First-principles data

| Crystal | Symmetry | Theory | Result | measured |
|---|---|---|---|---|
| MgAs2 | P21/c | r2SCAN+rVV10 | electron band mass 0.27 m_e | - |
| Sr4AsBr5 | C2/m | r2SCAN+rVV10 shifted to the HSE06 gap | long-wavelength index of refraction 1.94; optical permittivity ε_opt 3.76; n at 589 nm 2.04; zero-frequency electronic birefringence Δn(0) 0.040; double refraction for 589 nm light 0.085; direct-transition absorption onset at α = 1 × 10⁴ cm⁻¹ 2.63 eV | - |
| ZnS | P3m1 | HSE06 + spin-orbit coupling | hole effective mass along the heaviest direction 2.7 m_e; hole DOS mass mdh 1.2 m_e; effective density of states in the valence band at 300 K 3.5e+19 cm⁻³ | ZnS (phase not stated): hole mass = 0.57 m_e (average weighted mass) |
| cubic perovskite strontium stannate | - | r2SCAN meta-GGA | electron DOS effective mass 0.23 m_e; effective density of states for electrons at T = 300 K 2.7e+18 cm⁻³; energy separation between the two lowest conduction bands 3.59 eV; hole effective mass mp* 1.9 m_e; hole DOS mass mdh 5.4 m_e; effective density of states in the valence band at 300 K 3.2e+20 cm⁻³ | - |